r2SCAN on r2SCAN+rVV10 geometries run on amorphous HfO2 with a surface OH density of 6.7 nm⁻², surface Hf atom (bonded to 6 O, and to F of the adsorbate; 3.1 Å below the adsorbate-free surface's top heavy atom) beside reacted XeF2 (split into Xe (with no bond to the surface) and 2 × F (on Hf)), coverage 0.84 × 10¹⁴ cm⁻² (remark: one small patch, and a learned potential made the glass; other products may be lower) finished: Bader charge on Hf in the ground state = 2.69 e, Bader charge on Hf in the core-hole state, including the charge of the hole = 2.85 e